Calculated properties

Calculations on NaMg2PdPt2 (space group P4/mmm) with DFT (r2SCAN) yield a magnetization M of 0.00 μB per atom. Calculations on PtTeSe (space group P3m1, No. 156) with PBEsol with the coupling to phonons yield a Sommerfeld coefficient of 3.31 mJ/(mol K²). Calculations on Cu2Cs2GeS4 (space group C222, No. 21) with hybrid DFT (HSE06) yield a calculated Eg (direct) of 2.55 eV. With r²SCAN+D4, we obtain for tetragonal bismuthyl iodide (space group P4/nmm, No. 129) a magnetization M of 0.00 μB per atom. Calculations on Na3LaS3 (space group I4132) with DFT (r2SCAN) yield a magnetization M of 0.00 μB per atom. Calculations on AlLa3C (space group R3m, No. 160) with DFT (r2SCAN) yield a magnetization M of 0.00 μB per atom. Calculations on Cu2SrP4 (space group I4/mmm, No. 139) with DFT-PBE yield a frequency of the softest optical mode at the Brillouin-zone center of 59 cm^-1, a maximum phonon frequency ω_max at the Gamma point (no NAC) of 471 cm^-1 and an in-phase vibration frequency of Sr and its periodic replicas of 69 cm^-1. Calculations on ZnSn4O8B2 (space group P-4, No. 81) with r²SCAN with independent particles and HSE06's gap, at 589 nm yield a double refraction at 589 nm (if that is longer than the direct-gap wavelength) of 0.114 and a sub-direct-gap refractive index n(589 nm) of 2.15. With DFT (r2SCAN), we obtain for CsCuZrTe3 (space group Cmcm) an E_f of -0.98 eV atom⁻¹. With r²SCAN+rVV10, we obtain for BiF4 (space group Cmcm) a V/N of 14.4 Å^3/atom. Calculations on tantalum monosulfide (space group P-6m2, No. 187) with anisotropic Eliashberg theory in PBEsol yield an anisotropic Eliashberg Tc of 8.0 K. Calculations on Co2NiSrO6 (space group C2/m, No. 12) (temperature: 300) with Boltzmann equation in PET-OMat (on a structure that the potential relaxed and DFT didn't) yield a phonon mean free path at 50% cumulative lattice thermal conductivity at 300 K (BTE, machine-learning potential) of 12.3 nm. Calculations on AlCuLi (space group P-62m, No. 189) with DFT-PBE yield a magnetization M of 0.00 μB per atom. With r²SCAN, of the electrons alone, we obtain for MoAgLiO4 (space group Imma, No. 74) a refractive index of 2.073 and a birefringence Δn of 0.198. With DFT (r2SCAN), we obtain for KCu2As (space group P4/nmm) a magnetization M of 0.00 μB per atom. With DFT (r2SCAN), we obtain for GeWN2S (space group P3m1, No. 156) an E_f of -0.49 eV atom⁻¹. With DFT (r2SCAN), we obtain for iron monohydride (space group F-43m, No. 216) a calculated density of 6.31 g cm⁻³, an energy above the convex hull of competing phases of 122 meV/atom, an E_coh of 3.38 eV atom⁻¹ and a N(EF) of 0.47 per eV per atom. Calculations on chalcopyrite cadmium silicon phosphide with an optimally tuned hybrid (PBE-based, with a spin-orbit correction) yield a min. direct gap minus Eg (optimally tuned hybrid DFT) of 0.00 eV. With at 0 K, r²SCAN, we obtain for Bi2GeO5 (space group Cmc21) a largest clamped electro-optic coefficient of 9.96 pm/V, a clamped n³r along the optimal direction of 109.4 pm/V and a highest ratio of constant-strain n³r to relative permittivity along the field of 2.90 pm/V. Calculations on Mg2BaGe2 (space group P4/nmm, No. 129) with DFT (r2SCAN) yield an E_f of -0.52 eV atom⁻¹. Calculations on MoO3·H2O (space group Cm, No. 8) with DD-r²SCANH with spin-orbit coupling yield a calculated band gap Eg of 3.89 eV. With r²SCAN+rVV10, we obtain for Ag2Te3 (space group C2, No. 5) (gap: HSE06, wavelength: 2000, thickness: 500) a calculated Kane energy at the minimum direct band gap of 1.76 eV. With DFT (r2SCAN), we obtain for AlRh2Mg (space group P4/mmm, No. 123) an electrical resistivity of a square nanowire 8 nm wide at 300 K (r2SCAN) of 14.8 micro-ohm cm. With DFT (r2SCAN), we obtain for palladium dioxide (space group P4_2/mnm, No. 136) an E_f of -0.40 eV atom⁻¹. With DFT (r2SCAN), we obtain for RbVMoO6 (space group Cc) a static dielectric constant ε0 of 23.2. With optB88-vdW, we obtain for Ge5Te4I2 (space group Cm) an energy gain from the polar distortion of 8.1 meV/atom and an energy barrier for polarization reversal of 8.1 meV/atom. With DFT (r2SCAN), we obtain for PtSrAs (space group I4_1md, No. 109) a magnetization M of 0.00 μB per atom. With PBE, of the electrons alone, we obtain for indium titanate (space group Imm2, No. 44) a refractive index of 2.126 and a birefringence Δn of 0.222. Calculations on H-lanthanum borate (space group P2_1/m, No. 11) with hybrid DFT (HSE06) yield a calculated Eg (direct) of 6.55 eV. Calculations on MoMg3N4 (space group Pmn2_1, No. 31) with DFT (r2SCAN) yield a calculated density of 3.65 g cm⁻³, an energy above the convex hull of competing phases of -82 meV/atom and an E_coh of 4.74 eV atom⁻¹. Calculations on titanium tin carbide MAX phase (space group P6_3/mmc, No. 194) with r²SCAN, from the optical spectrum yield a Drude plasma frequency of 4.63 eV. With r²SCAN+rVV10, we obtain for Y7C3OI6 (space group Pmma) a V/N of 27.5 Å^3/atom.